Calculated properties

With PET-OMAD-S (machine-learned potential), we obtain for Ga3SbN2 [Cmc21] a directionally averaged lattice thermal conductivity κ_L at 300 K of 14.70 W/(m K) and an average κ_L at 300 K (isotopically pure) of 15.14 W/(m K).